Computed values

r2SCAN+rVV10 run on unsupported (100) nanosheet comprising 8 cationic layers of t-ZrO2 (P42/nmc), indices referred to a 3.6 × 3.6 × 5.2 Å cell, 3 O adsorbed as peroxide per 37 Å² surface cell on each side (remark: not checked against measurements; it may have no barrier to the lower form; only metastable; the k-mesh can miss a band edge) finished: electron affinity measured from the bulk EC to the mean of the two surface vacuum levels = 2.28 eV
optB88-vdW//rev-vdW-DF2 run on NH2 adsorbed on Mo(110) with an Br precoverage of 3.6 nm⁻², lateral cell area: 1.12 nm² (remark: the same calculation in rev-vdW-DF2 missed its lab check on clean surfaces) finished: formation energy ΔEf with respect to gaseous NH3 and H2 = -1.24 eV, change in adsorption energy relative to the clean surface (positive = weaker binding) = 0.03 eV
B2GP-PLYP-D3(BJ)//ωB97X-D3(BJ) run on the gas-phase dissociation W(CO)3(PH3) → W(CO)2(PH3) + CO (remark: not checked against measurements) finished: energy required to break the bond at T = 0 K = 2.44 eV
rev-vdW-DF2 run on CH3CH(ads) → CH3C(ads) + H(ads) on the Co(0001) surface finished: transition-state C–H bond length for the bond being broken = 1.49 Å, rigid-slab imaginary frequency at the first-order saddle point, given as a positive number = 611 cm^-1, Q_ads^TS (Bader, net) = -0.42 e, zero-point energy contribution to the forward activation barrier = -0.08 eV
r2SCAN+rVV10 run on a shorted capacitor of wurtzite ZnO (0001) between Si-ended CoSi2(111) electrodes, 8 cation planes thick, fluorite-type CoSi2 strained to fit the film, abrupt single-domain model, at the interface that the polarization points toward (remark: not checked against measurements; an electrode reconstructed) finished: areal number density of film Zn to electrode Si contacts = 19.4 per nm², minimum distance between Zn in the film and Si in the electrode = 2.47 Å, avg. contact length, film Zn to electrode Si = 2.69 Å, areal number density of film Zn to electrode Co contacts = 8.3 per nm², minimum distance between Zn in the film and Co in the electrode = 2.69 Å, avg. contact length, film Zn to electrode Co = 2.69 Å
harmonic transition-state theory on RPBE//rev-vdW-DF2 run on elementary step cyclo[C(C(C)(CH2))CH(O)CHC(C)CHCH]* + O* -> cyclo[C(C(C)(CH2))CH(O)CC(C)CHCH]* + OH* on the Ru(0001) surface finished: log10 of the forward rate constant in site⁻¹ s⁻¹ at 200 °C and unit coverages = -9.4, log10 of the forward rate constant in site⁻¹ s⁻¹ at 300 °C and unit coverages = -5.3, log10 of the forward rate constant in site⁻¹ s⁻¹ at 400 °C and unit coverages = -2.5, log10 of the reverse reaction rate per site in s⁻¹ at unit coverages and 300 °C = 7.3
HSE06 (relaxed in HSE06) run on hydrogen substituting for oxygen (H_O) in a-InGaZnO4 at a low density of 5.53 g/cm³ (remark: a learned potential made the glass; not checked against measurements; leaves out levels buried in the valence band; some of its traps are shallow in r2SCAN, and may ionise in a larger cell) finished: standard deviation over sites of the occupied Kohn-Sham defect level, charge -1 = 0.37 eV
rev-vdW-DF2 run on Al(CH3CH(CH2)CH3)3Cl adsorbed on Al-terminated Al3Ti(110) finished: minimum bond length from adsorbed-species chlorine to surface aluminum = 2.36 Å, d_max(Al-C) within the adsorbate = 2.04 Å, length of the longest C-C bond within the adsorbed species = 1.55 Å, Al–Cl bond length in the adsorbate = 2.41 Å